Calculated properties

Formula	Space group	Theory	Remark	ΔHf [eV atom⁻¹]
cubic ScPtCuSn	F-43m	HSE06	doubtful: it includes the strain energy of another functional's geometry	-0.8